Simulation summary

h-BN [P63/mmc], Rh on B's site by r2SCAN+rVV10 => QTAIM charge of the Rh atom with the defect in the +2 charge state 1.23 e, QTAIM charge of the Rh atom with the defect in the +1 charge state 1.13 e, QTAIM charge of the Rh atom with the defect in the 0 charge state 0.93 e, QTAIM charge of the Rh atom with the defect in the -1 charge state 0.71 e, QTAIM charge of the Rh atom with the defect in the -3 charge state 0.27 e
unsupported (100) thin film of β-phase (C2/m) Ga<sub>2</sub>O<sub>3</sub> with a thickness of 6 cation layers, indexed on a 12.2 × 3.0 × 5.8 Å cell, 2×1 cell, with 1 × (O replaced by 2 F) on each face per 35 Å² cell by r2SCAN+rVV10 (remark: not checked against measurements) => average Bader charge on the cations of cation plane 1, counting inwards from the surface (mean of the two sides) 1.97 e, average Bader charge on the cations of cation plane 2, counting inwards from the surface (mean of the two sides) 1.95 e, average Bader charge on the cations of cation plane 3, counting inwards from the surface (mean of the two sides) 1.96 e